PBEsol gives the band of the Si-O stretch of OH bonded to Si (the lower in wavenumber of 2 such; one mode per cell) at the reacting site after the step Mg-O-H* + Hf(NMe2)4 → Mg-O-Hf(NMe2)3* + HNMe2 (earlier: MgCp2 binds at O-H and loses Cp as CpH, then H2O replaces the grafted group's Cp with OH, releasing CpH) on (101)-oriented alpha-cristobalite SiO2 with 4.9 Q3 Si-OH surface sites per nm² (1.6 nm² supercell) (remark: not checked against measurements; the product may have lower forms) an infrared intensity (per cell, field normal to the surface) of 54 km/mol.